DFT-PBEsol gives a (010)-oriented AsGaIn2Sb2 surface (No. 44) (6.7 Å film) a work function of 4.66 eV.